First-principles data

According to r2SCAN+rVV10, trigonal NaGaHfBr6 (space group P-31c) has a mean electron effective mass of 1.00 electron masses.
According to r2SCAN+U, rhombohedral CaLa2MnO6 (space group R-3) has an electrons per atom (filled shells, O 2p) of 4.9 and a band centre from the valence band top (filled shells, O 2p) of -1.76 eV.
At the r2SCAN+U level, SrCoOsO6 (space group P312) shows an electrons per atom (filled shells, Co 3d) of 7.1, a band centre from the valence band top (filled shells, Co 3d) of -2.88 eV, an electrons per atom (filled shells, Os 5d) of 4.8, a band centre from the valence band top (filled shells, Os 5d) of -5.99 eV, an electrons per atom (filled shells, O 2p) of 4.9 and a band centre from the valence band top (filled shells, O 2p) of -3.87 eV.
At the r2SCAN+rVV10 level, tetragonal KNaTl2Cl8 (space group I-4) shows a formation energy of -1.4 eV per atom.
According to r2SCAN+rVV10, monoclinic K2CeYS4 (space group P2/m) has a volume of 27 Å³ per atom.
At the r2SCAN+U+rVV10 level, monoclinic Ge2VI6 (space group C2/m) shows a hole mass (at 18° from the normal to the bc plane) of 0.91 m_e, a hole mass (at 18° from c) of 1.5 m_e and a hole mass (along b) of 2.2 m_e.
According to r2SCAN, hexagonal Hf4GeC2S (space group P-6m2) has a nearest neighbours (Hf–C) of 2.28 Å, a nearest neighbours (Hf–S) of 2.64 Å and a nearest neighbours (Hf–Ge) of 2.86 Å.
According to r2SCAN+rVV10, monoclinic Na3Pb2PaSe6 (space group C2/m) has an electrons per atom (filled shells, Se 4p) of 4.7 and a band centre from the valence band top (filled shells, Se 4p) of -1.83 eV.